DFT results

Calculations on monoclinic GaAl3P3As in Cm, monoclinic (+2% biaxial strain in the (001) plane, other dimensions held) with DFT (PBE) yield a directionally averaged hole effective mass (harmonic mean) of 0.261 m0.

Calculations on tetragonal LiCdAsO4 in I-4, tetragonal with DFT (PBE) (remark: doubtful) yield a directionally averaged hole effective mass (harmonic mean) of 4.000 m0.

Calculations on monoclinic NaSb in P21/c, monoclinic (-3% uniaxial strain along [100]) with DFT (PBE) yield a directionally averaged hole effective mass (harmonic mean) of 0.677 m0, a strain energy of 1.682 meV/atom and a σ (uniaxial, tension positive) of -0.526 GPa.

Calculations on tetragonal Y2ScAlO6 in P4/mmm, tetragonal with DFT (PBE) (remark: doubtful) yield a directionally averaged hole effective mass (harmonic mean) of 0.722 m0.

Calculations on tetragonal SnSi4C5 in I-4m2, tetragonal (-3% biaxial strain in the (100) plane) with DFT (PBEsol) yield a directionally averaged hole effective mass (harmonic mean) of 0.549 m0, a strain energy of 33.20 meV/atom and a mean in-plane stress σ∥ (positive = tensile) of -16.08 GPa.

Calculations on K2TaNbO6 in P4mm (+1.6% biaxial strain in the (001) plane) with DFT (PBE) (remark: doubtful) yield a directionally averaged hole effective mass (harmonic mean) of 1.579 m0.

With DFT (LDA), we obtain for a two-dimensional crystal of MoTe2 (+1.6% uniaxial strain in its plane, at right angles to a shortest lattice vector, other dimensions held) a directionally averaged hole effective mass (harmonic mean) of 0.631 m0, a strain energy of 2.588 meV/atom and a uniaxial membrane stress (negative in compression) of 1.433 N/m.

Calculations on tetragonal Hf3ZrO8 in P-4m2, tetragonal (+1.6% biaxial strain in the (100) plane) with AM05 yield a directionally averaged hole effective mass (harmonic mean) of 1.162 m0.